First-principles data

Q: What does DFT-r2SCAN give for a Si dangling bond (backed by two O and one Ge) near the interface of SiO2 on Ge(001) (1.1 Å into the amorphous SiO2 from interface 2, total charge 0, reaction: Si• + H2 → Si-H + H) (remark: one path at one site in one model; the bonds that change differ from those named; the released atom ends up bonded, not free; an end point may not be fully relaxed; the same calculation in HSE06 missed its lab check)?
A: The apparent reaction barrier measured from the isolated neutral dangling bond and gaseous H₂ is 1.01 eV and the EFS − E(DB⁰) − E(H₂, gas) is -0.39 eV.

Task: estimate the RPBE result for an N dangling bond (backed by two Ga and one Al) near the interface of SiO2 on the polar faces of Al0.25Ga0.75N (0.8 Å into the Al0.25Ga0.75N from interface 2, the N face, (000-1), of Al0.25Ga0.75N against SiO2, total charge 0, reaction: N• + H2 → N-H + H) (remark: one path at one site in one model; the top is that of the reactants' approach, before the bond breaks; not checked against measurements).
Answer: apparent reaction barrier measured from the isolated neutral dangling bond and gaseous H₂ 0.93 eV